## tetragonal CsRbCa₂Bi₂ in P4mm
v2-sregTM results
electron effective mass m*: 0.18 m₀